| formula | symmetry | case | functional | remark | result |
|---|---|---|---|---|---|
| 4H-carborundum | - | complex of a Si-on-C antisite defect and a substitutional Mg impurity at the Si site, C(k) and Si(k) sites, spin moment 2 μB in the +2 charge state and 1 μB in the +1 charge state, with the +1 state in a metastable geometry | hybrid DFT (HSE06) | one charge is never the lowest (negative U); it has rearranged away from the named sites | transition level above valence band (+2/+1) 2.00 eV; transition level below conduction band (+2/+1) 1.14 eV |
| c-diindium trioxide | - | complex of a H interstitial defect and a substitutional Zn impurity at the In site, In site type: 6 × O at mean 2.19 Å, spin polarization 1 μB at q = +1 and 0 μB at q = 0, metastable minimum used for q = 0 | HISS | this method missed its lab check | transition level above valence band (+1/0) 1.03 eV; transition level below conduction band (+1/0) 2.52 eV |
| B-diniobium pentoxide | - | substitutional Pb impurity at the Nb site | hybrid DFT (HSE06) | spin-orbit coupling matters here, and is left out; the host's gap is unsure; not checked against measurements | transition level above valence band (+1/-1) 1.21 eV; transition level below conduction band (+1/-1) 2.87 eV; transition level above valence band (-1/-3) 3.22 eV; transition level below conduction band (-1/-3) 0.86 eV |
| monoclinic HfO2 | P21/c | La on Hf's site next to interstitial Li, in its lowest form at each charge | DFT (r2SCAN) | one charge would lose its carrier to a band; not checked against measurements | transition level above valence band (+2/+1) -0.36 eV; pressure coefficient of the transition level's height above the valence band (+2/+1) 33 meV/GPa; pressure coefficient of the transition level's depth below the conduction band (+2/+1) -28 meV/GPa |
| normal spinel magnesium aluminium oxide | - | substitutional Sb impurity at the Mg site | DD-RSH-CAM | the host's gap may be too wide | transition level above valence band (0/-1) 7.47 eV; transition level below conduction band (0/-1) 1.76 eV |
| monoclinic ZrO2 | P21/c | As on Zr's site, net spin 1 μB at charge 0 and 0 μB at charge -1 | HISS | one charge is never the lowest (negative U); this method missed its lab check | transition level above valence band (0/-1) 2.29 eV; transition level below conduction band (0/-1) 3.85 eV |
| c-boron monophosphide | - | substitutional Nb impurity at the B site | DD-RSH-CAM | less sure for a partly filled d or f shell; a charge may not be stable | transition level above valence band (+2/+1) 0.44 eV; transition level below conduction band (+2/+1) 1.51 eV; transition level above valence band (+1/0) 0.62 eV; transition level below conduction band (+1/0) 1.33 eV |
| GeSi3 | P-4m2 | Mg on Si's site, an ordered alloy, on the 2g site with 2 Si + 2 Ge neighbours at a mean 2.38 Å | DD-RSH-CAM | a charge may not be stable; this method missed its lab check | transition level above valence band (-1/-2) 0.68 eV; transition level below conduction band (-1/-2) 0.19 eV |
| Ga3AlP4 | P-43m | Ce on Al's site, an ordered alloy | G₀W₀@r2SCAN + r2SCAN relaxation energies | less sure for a partly filled d or f shell; a doubtful quasiparticle; not converged with the cell's size; not checked against measurements | transition level above valence band (+1/0) 0.73 eV |
| cubic Al₈SbAs₇ | F4̄3m | Co interstitial defect, chemically ordered alloy | r2SCAN with HSE06 band edges | a lower state may be missing; less sure for a partly filled d or f shell | transition level above valence band (+1/0) 1.60 eV; transition level below conduction band (+1/0) 0.05 eV |
| cubic diamond (carbon) | - | substitutional Pt, net magnetization 3 μB (q = -1), 2 μB (q = -2) | DFT (r2SCAN) | one charge would lose its carrier to a band; this method missed its lab check | transition level above valence band (-1/-2) 4.71 eV; transition level below conduction band (-1/-2) -0.35 eV |
| α-quartz SiO2 | P3221 | Zr on Si's site next to interstitial O, in its lowest form at each charge | hybrid DFT (HSE06) | not checked against measurements | transition level above valence band (0/-1) 3.67 eV; pressure coefficient of the transition level's height above the valence band (0/-1) 16 meV/GPa; pressure coefficient of the transition level's depth below the conduction band (0/-1) 89 meV/GPa |
| magnesium monoxide | - | complex of a H interstitial defect and a substitutional Ga impurity at the Mg site, minimum-energy configuration at every charge state | hybrid DFT (HSE06) | not checked against measurements | transition level above valence band (0/-2) 6.24 eV; pressure coefficient of the transition level's height above the valence band (0/-2) 45 meV/GPa; pressure coefficient of the transition level's depth below the conduction band (0/-2) 19 meV/GPa |
| Ge4Se3S | P-1 | Ru on Ge's site, an ordered alloy, on the 2i site with 1 S + 2 Se neighbours at a mean 2.53 Å | r2SCAN+rVV10 with HSE06 band edges | less sure for a partly filled d or f shell; a charge may not be stable | transition level above valence band (0/-1) 0.96 eV; transition level below conduction band (0/-1) 0.49 eV; transition level above valence band (-1/-2) 1.13 eV; transition level below conduction band (-1/-2) 0.32 eV |
| gamma-InSe | R3m | interstitial Ag | r2SCAN+rVV10 with HSE06 band edges + a hydrogenic model with r2SCAN's band mass | a lower state may be missing; less sure for a partly filled d or f shell | transition level above valence band (+1/0) 1.14 eV; transition level below conduction band (+1/0) 0.02 eV |
| sapphire (aluminum(III) oxide) | - | complex of a substitutional F impurity at the O site and a substitutional Cl impurity at the O site, minimum-energy configuration at every charge state | hybrid DFT (HSE06) | its two charges lie on unlike sites or axes; not checked against measurements | transition level above valence band (0/-2) 7.61 eV; pressure coefficient of the transition level's height above the valence band (0/-2) 29 meV/GPa; pressure coefficient of the transition level's depth below the conduction band (0/-2) 22 meV/GPa |
| cubic Zn₄SeS₃ | P4̄3m | Cr interstitial defect, chemically ordered alloy | r2SCAN with HSE06 band edges | a lower state may be missing; less sure for a partly filled d or f shell; a charge may not be stable; an unsure finite-size correction; the host's gap may be too narrow | transition level above valence band (+3/+2) 0.13 eV; transition level below conduction band (+3/+2) 2.90 eV |
| Pb2ZrTiO6 | R3m | interstitial Co | DD-RSH-CAM | a lower state may be missing; less sure for a partly filled d or f shell; this method missed its lab check | transition level above valence band (+5/+3) 0.30 eV; transition level below conduction band (+5/+3) 4.11 eV; transition level above valence band (+3/+2) 1.10 eV; transition level below conduction band (+3/+2) 3.32 eV; transition level above valence band (+2/-1) 3.46 eV; transition level below conduction band (+2/-1) 0.95 eV |
| BN | F-43m | Si on B's site, net spin 1 μB at charge 0 and 0 μB at charge -1 | HISS | one charge is never the lowest (negative U); this method missed its lab check | transition level above valence band (0/-1) 6.01 eV; transition level below conduction band (0/-1) 0.64 eV |
| tetragonal GaAlSb₂ | P4̄m2 | substitutional Pt impurity at the Ga site, chemically ordered alloy | DD-RSH-CAM | spin-orbit coupling matters here, and is left out; less sure for a partly filled d or f shell; a charge may not be stable | transition level above valence band (-1/-2) 0.92 eV; transition level below conduction band (-1/-2) 0.24 eV |
| interstitial Ga in amorphous La₂O₃ | - | averaged over the lowest-energy site in each cell | DD-PBE0 on r2SCAN geometries | not checked against measurements; a learned potential made the glass; charge or spin leaves the guest in some cells; this method may prefer other sites; a charge between them is left out, as it didn't stay on the guest | transition level above valence band (+3/+1) 3.72 eV |
| interstitial O in amorphous In-Ga oxide (In:Ga = 1:1) | - | at a site where it rests at charge 0 as a peroxide ion, with O bonded to In at 2.26 Å, In at 2.31 Å, In at 2.41 Å, and O bonded to In at 2.16 Å, In at 2.30 Å | HSE06 (relaxed in HSE06) | a learned potential made the glass; not checked against measurements, and a related check on crystals missed; one site in one model | transition level above valence band (0/-2) 1.50 eV |
| extra Al atom on the surface of free-standing puckered monolayer SnSe | - | - | hybrid DFT (HSE06) | such values missed their lab check | transition level above valence band (+2/+1) -0.13 eV; transition level below conduction band (+2/+1) 1.73 eV; transition level relative to the vacuum level (+2/+1) -4.91 eV; transition level above valence band (+1/-1) 1.25 eV; transition level below conduction band (+1/-1) 0.35 eV; transition level relative to the vacuum level (+1/-1) -3.52 eV |
| Pt dissolved interstitially in amorphous silicon nitride SiN:H with 20% H | - | averaged over the lowest-energy site in each cell | DD-PBE0 on r2SCAN geometries | not checked against measurements; the glass is a bond-switching model; charge or spin leaves the guest in some cells | transition level above valence band (0/-1) 4.33 eV |
| cubic zinc monosulfide | - | Mo interstitial defect | r2SCAN with HSE06 band edges | a lower state may be missing; less sure for a partly filled d or f shell; the host's gap may be too narrow | transition level above valence band (+2/+1) 1.64 eV; transition level below conduction band (+2/+1) 1.74 eV; transition level above valence band (+1/0) 2.49 eV; transition level below conduction band (+1/0) 0.88 eV |
| YAG (Y3Al5O12) | Ia-3d | Pb on Y's site | r2SCAN with HSE06 band edges + a polaron self-interaction correction | spin-orbit coupling matters here, and is left out; may be too deep; a charge may not be stable; the host's gap may be too narrow; this method missed its lab check | transition level above valence band (0/-1) 2.87 eV; transition level below conduction band (0/-1) 3.39 eV |
| luzonite Ga3AlAs4 | P-43m | Ag on Ga's site, an ordered alloy | r2SCAN with HSE06 band edges | less sure for a partly filled d or f shell | transition level above valence band (0/-1) 0.42 eV; transition level below conduction band (0/-1) 1.25 eV; transition level above valence band (-1/-2) 0.82 eV; transition level below conduction band (-1/-2) 0.86 eV |
| tetragonal strontium titanium trioxide | - | substitutional Ag impurity at the Ti site, net magnetization 1 μB (q = -2), 0 μB (q = -3) | DFT (r2SCAN) | depends on the cell's size; may include a distortion of the host itself; this method missed its lab check | transition level above valence band (-2/-3) 1.65 eV; transition level below conduction band (-2/-3) 0.66 eV |
| aluminium nitride | - | complex of a missing N atom and a substitutional Ge impurity at the Al site, total magnetic moment 1 μB for q = -1 and 0 μB for q = -2, metastable configuration at q = -1 | HISS | one charge is never the lowest (negative U); this method missed its lab check | transition level above valence band (-1/-2) 4.61 eV; transition level below conduction band (-1/-2) 2.01 eV |
| tetragonal Al₂SbAs | P4̄m2 | substitutional Ti impurity at the Al site, chemically ordered alloy | hybrid DFT (HSE06) | spin-orbit coupling matters here, and is left out; less sure for a partly filled d or f shell; this method missed its lab check | transition level above valence band (+1/0) 0.25 eV; transition level below conduction band (+1/0) 1.10 eV; transition level above valence band (0/-1) 1.18 eV; transition level below conduction band (0/-1) 0.16 eV |
| rutile germanium(IV) oxide | P4₂/mnm | substitutional Co impurity at the Ge site, total magnetic moment 0 μB for q = -1 and 1 μB for q = -2, metastable configuration at q = -2 | DD-r2SCAN | a lower electronic state was found | transition level above valence band (-1/-2) 4.05 eV; transition level below conduction band (-1/-2) 0.95 eV |
| ZrSiO4 | I41/amd | La on Zr's site next to interstitial H, in its lowest form at each charge | HSEsol | not checked against measurements | transition level above valence band (+2/0) 0.16 eV; pressure coefficient of the transition level's height above the valence band (+2/0) -2 meV/GPa; pressure coefficient of the transition level's depth below the conduction band (+2/0) 27 meV/GPa |